Calculated properties

crystal  space group  method  electronic DOS in a window of about ±0.4 eV centered on the Fermi energy [states/eV per atom]
CN2TiV2  I4/mmm  r2SCAN  0.628